Simulation summary

SnC (space group P42/mnm) | r²SCANh | calculated minimum direct band gap 1.805 eV
Ba2GeO4 (space group I4/mmm), +2% uniaxial strain along [001], other dimensions held | MACE-MPA-0 (machine-learned potential) | elastic strain energy 2.816 meV per atom | axial stress under uniaxial loading (tensile positive) 2.723 GPa
Sn2GeSi (space group Cm) | mBEEF | formation enthalpy 0.33 eV per atom
Al5Co4Ru (space group P4/mmm) | DFT-r2SCAN | ρab (phonon-limited, 300 K) 7.256 μΩ·cm | phonon contribution to the c-axis resistivity at room temperature 6.674 μΩ·cm | total EPC strength λ 0.112 | electron mean free path (EMFP) at room temperature 40.91 nm